Calculated properties

Q: What does r2SCAN+rVV10 give for an N atom (bonded to 2 C and Zr, and to Mo of the surface; one of 3 alike) of intact adsorbed Zr(NMe2)4 on bare Mo(110) (coverage 0.89 per nm²)?
A: The N-C bond length (min) is 1.46 Å, the largest bonded N–C distance is 1.47 Å, the bond length d(N-Zr) is 2.18 Å, the d(N–Mo_surf) is 2.31 Å and the height z (z = 0 at the top heavy atom of the adsorbate-free surface) is 2.4 Å.

Q: What does r2SCAN+rVV10 give for an N atom (bonded to 2 C and Zr, and to Ga of the surface) of intact adsorbed Zr(NMe2)4 on clean a-InGaZnO4 slab (0.86 nm⁻² coverage) (remark: one small patch, and a learned potential made the glass; partly dissociated, with a bond stretched by over 18%)?
A: The N-C bond length (min) is 1.47 Å, the largest bonded N–C distance is 1.48 Å, the bond length d(N-Zr) is 2.32 Å, the d(N–Ga_surf) is 2.04 Å and the height z (z = 0 at the top heavy atom of the adsorbate-free surface) is 0.0 Å.